When NdCrSe3 (Pnma) is calculated with r2SCAN, without spin-orbit coupling, averaged at 300 K, over all directions, the average hole effective mass is 0.47 m₀. When MgNiO3 (R-3) is calculated with r2SCAN+U+rVV10, without spin-orbit coupling, averaged at 300 K, over all directions, the average hole effective mass is 4.82 m₀. We ran r2SCAN+rVV10, without spin-orbit coupling, averaged at 300 K on Tl2PtI6 (P21/c) and found that its average hole effective mass is 1.39 m₀. We ran r2SCAN, averaged at 300 K, over all directions on tetragonal MgZn4O5 (I-4) and found that its average hole effective mass is 1.94 m₀. We ran r2SCAN, without spin-orbit coupling, averaged at 300 K, over all directions on Zr2GeO6 (Pbcn) and found that its average hole effective mass is 2.29 m₀. When chalcopyrite CdSiAs2 is calculated with r2SCAN+rVV10, without spin-orbit coupling, averaged at 300 K, over all directions, the average hole effective mass is 0.29 m₀. When orthorhombic Tl2Si2O5 (Pbcn) is calculated with r2SCAN, without spin-orbit coupling, averaged at 300 K, over all directions, the average hole effective mass is 2.11 m₀. We ran r2SCAN+rVV10, without spin-orbit coupling, averaged at 300 K, over all directions on trigonal ZrSnSi2Se6 (P-31c) and found that its average hole effective mass is 0.93 m₀. We ran r2SCAN, averaged at 300 K, over all directions on cubic MnV4S8 (F-43m) and found that its average hole effective mass is 2.60 m₀. We ran r2SCAN, averaged at 300 K, over all directions on orthorhombic NH4LiZnBr4 (Pna21) and found that its average hole effective mass is 4.43 m₀. We ran r2SCAN, without spin-orbit coupling, averaged at 300 K, over all directions on hexagonal SrSe2 (P63/mmc) and found that its average hole effective mass is 1.65 m₀. When MgZn3Se4 (I-42m) is calculated with r2SCAN, averaged at 300 K, over all directions, the average hole effective mass is 0.80 m₀. We ran r2SCAN, averaged at 300 K, over all directions on BaCa2MgCd5AsP5 (Cm) and found that its average hole effective mass is 0.47 m₀. When monoclinic Ag2ZnSiO4 (P21/c) is calculated with r2SCAN, averaged at 300 K, over all directions, the average hole effective mass is 2.60 m₀. When monoclinic Se2S (P21/c) is calculated with r2SCAN, without spin-orbit coupling, averaged at 300 K, over all directions, the average hole effective mass is 1.41 m₀. We ran r2SCAN+rVV10, without spin-orbit coupling, averaged at 300 K, over all directions on rhombohedral AlGeSi2Te (R-3m) and found that its average hole effective mass is 0.38 m₀.